[DFT-PBE] HfS2 (hafnium disulfide) (space group Pca21, #29): volume = 20 Å³/atom
[DFT-PBE] InGaZnO4 (IGZO) (space group R3m, #160), uniaxially strained by +3% along [0001], zero transverse strain: calculated minimum direct band gap = 1.169 eV [measured: unstrained InGaZnO4 (R-3m): band gap = 3.5 eV (single crystal)]